## Pt8In2P (space group Cmmm, #65), lead substituting for indium, site fraction 1/6
r²SCAN results
lattice constant a: 5.627 Å
lattice constant b: 5.627 Å
lattice constant c: 11.14 Å
mean distance from the doped site to its 12 nearest neighbours: 2.884 Å
change in volume per atom: 0.753 %

## (100) Ag2CuPS4 surface (space group I-4, #82), 11.1 Å thin film
GGA-PBEsol results
surface energy: 0.42 J/m²

## LaBiAl2O6 (space group R32, #155), lead substituting for bismuth, site fraction 1/4
GGA-PBEsol results
substitution energy: 1.21 eV

## (110) CuSnSb surface (space group F-43m, #216), 11.4 Å thin film
r2SCAN+SOC results
surface energy: 0.43 J/m²

## (100) YRh2B2C surface (space group I4/mmm, #139), 3.7 Å thin film
HSE results
density of states within about 0.2 eV of the Fermi level: 0.248 states/eV per atom

## SrAl2H2, (11-20) film, about 14 Å thick, with Cl for the outermost H
v2-sregTM results
calculated band gap: 0.00 eV

## Cd2HgSe2Te (space group Cm, #8)
PET-OMat-S (machine-learned potential) results
shear modulus (Hill average): 13.58 GPa
Young's modulus (Hill average): 36.53 GPa
Poisson's ratio (Hill average): 0.345
longitudinal speed of sound in a polycrystal: 3.070 km/s
transverse speed of sound in a polycrystal: 1.492 km/s
elastic Debye temperature: 156.8 K

## Zr8N7 (space group C2/m, #12), oxygen substituting for nitrogen (site 4 of 4), site fraction 1/14
r²SCAN results
lattice constant a: 11.24 Å
lattice constant b: 6.486 Å
lattice constant c: 5.623 Å
mean distance from the doped site to its 6 nearest neighbours: 2.321 Å
change in volume per atom: -0.090 %